According to BEEF-vdW, TaV3Ir2Co4 [Amm2] has an electronic density of states near the Fermi level (within about 0.4 eV) of 0.973 states/eV per atom.

According to DFT (r2SCAN), Nb4Pd4Si3Ge [Pm] (-1.2% uniaxial strain along [010]) has an electronic density of states near the Fermi level (within about 0.4 eV) of 0.529 states/eV per atom, an elastic strain energy of 0.877 meV per atom and an axial stress under uniaxial loading (tensile positive) of -1.598 GPa.

According to rVV10, trigonal Sn2V2S7Se [P3m1] has an electronic density of states near the Fermi level (within about 0.4 eV) of 0.432 states/eV per atom, a spin polarization near the Fermi level of 81.74 % and a largest atomic spin magnetic moment of 1.159 Bohr magnetons.

According to DFT (r2SCAN), triclinic Ni3CoTi4 [P-1] (P-1 order with 38% unlike pairs) has an electronic density of states near the Fermi level (within about 0.4 eV) of 0.717 states/eV per atom and an energy difference ΔE with respect to the Cm arrangement having 50% dissimilar-atom pairs of -2.562 meV per atom.

At the rev-vdW-DF2 level, TaNb2MoS8 [Pmm2] (+1% uniaxial strain along [100]) shows an electronic density of states near the Fermi level (within about 0.4 eV) of 0.596 states/eV per atom, an elastic strain energy of 0.930 meV per atom and an axial stress under uniaxial loading (tensile positive) of 1.635 GPa.

According to HISS, MgFe2B2 [I4/mmm] has an electronic density of states near the Fermi level (within about 0.4 eV) of 0.178 states/eV per atom and a largest atomic spin magnetic moment of 2.138 Bohr magnetons.

At the DFT-LDA level, orthorhombic In2Ga2B2AsSb5 [Pmm2] shows an electronic density of states near the Fermi level (within about 0.4 eV) of 0.056 states/eV per atom.

At the DFT (r2SCAN) level, tetragonal Al10RhCuNi8 [I4/mmm] (+4.5% biaxial strain in the (001) plane) shows an electronic density of states near the Fermi level (within about 0.4 eV) of 0.408 states/eV per atom, an elastic strain energy of 26.89 meV per atom and an avg. in-plane stress (+ = tension) of 8.219 GPa.

According to SG4, monoclinic ReSnS3Se [C2/m] has an electronic density of states near the Fermi level (within about 0.4 eV) of 0.256 states/eV per atom.

At the DFT (PBEsol) level, monoclinic Au5Cr [C2/m] (-2% uniaxial strain along [001]) shows an electronic density of states near the Fermi level (within about 0.4 eV) of 0.438 states/eV per atom, a largest atomic spin magnetic moment of 3.512 Bohr magnetons, an elastic strain energy of 2.909 meV per atom and an axial stress under uniaxial loading (tensile positive) of -2.728 GPa.

At the DFT (r2SCAN) level, tetragonal AuPt6Cr [P4/mmm] (no spin) shows an electronic density of states near the Fermi level (within about 0.4 eV) of 1.190 states/eV per atom and a total energy with respect to the ferromagnetically initialized calculation of 1027 meV per Cr atom.

According to DFT (PBEsol), monoclinic ZrTiN2 [C2/m] (+1.6% uniaxial strain along [010], other dimensions held) has an electronic density of states near the Fermi level (within about 0.4 eV) of 0.391 states/eV per atom, an elastic strain energy of 3.818 meV per atom and an axial stress under uniaxial loading (tensile positive) of 7.304 GPa.

At the BLYP level, monoclinic CoIr5 [C2/m] (spins 120° spiral) shows an electronic density of states near the Fermi level (within about 0.4 eV) of 1.365 states/eV per atom and a largest atomic spin magnetic moment of 1.217 Bohr magnetons.

According to hybrid DFT (HSE06), orthorhombic SnGa2NiAg2La3 [Imm2] has an electronic density of states near the Fermi level (within about 0.4 eV) of 0.516 states/eV per atom.

According to DFT-LDA, trigonal Fe6SiC2F6 [P-31m] has an electronic density of states near the Fermi level (within about 0.4 eV) of 1.073 states/eV per atom, a spin polarization near the Fermi level of -64.03 % and a largest atomic spin magnetic moment of 2.531 Bohr magnetons.

According to DFT (PBEsol), trigonal Sn2FeBa3O9 [P-3m1] (at 5 GPa) has an electronic density of states near the Fermi level (within about 0.4 eV) of 0.155 states/eV per atom, a spin polarization near the Fermi level of 17.27 % and a largest atomic spin magnetic moment of 3.011 Bohr magnetons.

According to WC, tetragonal TlAuPd2 [P4/mmm] has an electronic density of states near the Fermi level (within about 0.4 eV) of 0.377 states/eV per atom.

According to optB86b-vdW, orthorhombic SnZrSi6C4Ge4 [Amm2] has an electronic density of states near the Fermi level (within about 0.4 eV) of 0.277 states/eV per atom.

According to BEEF-vdW, hexagonal Mn2Ge [P63/mmc] (no spin) has an electronic density of states near the Fermi level (within about 0.4 eV) of 1.999 states/eV per atom and an energy referenced to the solution from a ferromagnetic initial guess of 365.4 meV per Mn atom.

At the DFT-LDA level, orthorhombic PbGa3Zn6Sr3Ge2 [Fmm2] shows an electronic density of states near the Fermi level (within about 0.4 eV) of 0.264 states/eV per atom.

According to SCAN, monoclinic Nb2V9 [C2/m] (at 6 GPa) has an electronic density of states near the Fermi level (within about 0.4 eV) of 1.503 states/eV per atom.

According to DFT (r2SCAN), monoclinic GaAlTa16 [C2/m] (at 7.5 GPa) has an electronic density of states near the Fermi level (within about 0.4 eV) of 0.887 states/eV per atom.

At the vdW-DF-C09 level, Hf3Sc3Rh4In6 [Amm2] shows an electronic density of states near the Fermi level (within about 0.4 eV) of 0.564 states/eV per atom.

According to r2SCAN+D3(BJ), monoclinic Pt3TiS3Te4Se [Cm] (+1.6% biaxial strain in the (100) plane) has an electronic density of states near the Fermi level (within about 0.4 eV) of 0.271 states/eV per atom, an elastic strain energy of 4.772 meV per atom and an avg. in-plane stress (+ = tension) of 2.101 GPa.